{"compound": "Cd3Cl2O2 (010)", "space_group": "P21/c, monoclinic", "system": "10.1 Å thick film", "method": "GGA-PBEsol", "electron affinity [eV]": 4.8}
{"compound": "MoP4TaW2", "space_group": "P3m1, trigonal", "method": "HISS", "density of states within about 0.4 eV of the Fermi level [states/eV per atom]": 0.316}
{"compound": "BaBi2Li4", "space_group": "R-3m, rhombohedral", "method": "PET-OMat-S (machine-learned potential)", "shear modulus (Hill average) [GPa]": 19.90, "Young's modulus (Hill average) [GPa]": 47.12, "elastic constant C11 [GPa]": 59.05, "elastic constant C12 [GPa]": 11.59, "elastic constant C13 [GPa]": 7.45, "elastic constant C33 [GPa]": 53.25}
{"compound": "CrCo2Ni9", "space_group": "P4/mmm", "system": "Sn substituting for Cr, 1 in 4", "method": "r²SCAN", "density of states within about 0.4 eV of the Fermi level [states/eV per atom]": 1.080, "spin polarisation near the Fermi level [%]": -47.40, "net spin moment of the cell [μB]": 44.79, "largest spin moment on one atom [μB]": 2.779}
{"compound": "4Hb-tantalum diselenide", "space_group": "P63/mmc, hexagonal", "system": "hafnium-for-tantalum substitution (site 2 of 2), 1 of 12 replaced", "method": "r²SCAN+D3(BJ)", "density of states within about 0.4 eV of the Fermi level [states/eV per atom]": 0.527}
{"compound": "6R-tantalum disulfide", "system": "platinum-for-tantalum substitution (site 1 of 2), 1 of 8 replaced", "method": "rVV10", "substitution energy [eV]": 2.8}
{"compound": "HgSeTeZn", "space_group": "P-4m2, tetragonal", "method": "r²SCAN", "lattice constant a [Å]": 4.331, "lattice constant c [Å]": 12.28}
{"compound": "Ba2Ga4Pd3Pt", "space_group": "C222, orthorhombic", "system": "silicon-for-gallium substitution (site 2 of 3), 1 of 12 replaced", "method": "HSE06", "density of states within about 0.4 eV of the Fermi level [states/eV per atom]": 0.427}